Crystal & Symmetry & System & Method & N(E) within ~0.2 eV of E$_{F}$ [states/eV per atom] \\
\hline
cubic Ti$_{3}$AlB & Pm-3m, no. 221 & lattice fixed to that of Ti$_{3}$AlC & PBEsol & 0.551 \\